DFT results

- FeCoF6 [C2/m]: r2SCAN+U fit to orders magnon bandwidth by the fit to orders 85 meV, Curie-Weiss temperature by the fit to orders -660 K, magnon speed by the fit to orders 24.9 km/s, mean-field Néel temperature by the fit to orders 636 K
- La6Al2CN [Fm-3m]: r2SCAN volume 27.6 Å³/atom
- SnPtF6 [R-3]: r2SCAN net magnetic moment 0.00 μB/atom
- Au5SeS2 [C2/m]: r2SCAN+D4 formation energy -0.06 eV/atom